First-principles data

Compound, Case, Functional, Remark, ⁷¹Ga QCC (C_Q) [MHz], Quadrupolar asymmetry parameter ηQ
amorphous form of InGaZnO4, "Ga atom (with a share of the trapped electrons; neighbours O at 1.88, 1.90, 2.05 and 2.16 Å; nearest metal Zn at 2.91 Å; 1.86 Å from the defect) at an O vacancy (charge 0; the missing O was bonded to 1 In, 1 Ga and 1 Zn; nearest metals Zn at 1.6 Å, Ga at 1.9 Å, In at 1.9 Å, Ga at 2.6 Å and Ga at 3.0 Å)", HSE06 on r2SCAN geometries, such values missed their lab check; a learned potential made the glass, -17.1, 0.10